First-principles data

Compound	Symmetry	System	Method	Theoretical band gap [eV]	experiment
SnO2	P3221	-	PBE0	4.07	SnO2 (P42/mnm): band gap 3.5 eV (approximate)
FeNi2	Cmmm	-	revTPSS	0.00	-
HfSn2S5Se	P3m1, trigonal	-	PBE0@PBE	2.27	-
antifluorite K2Se	-	+3% (001) biaxial strain	GW (G0W0 from PBE)	3.69	-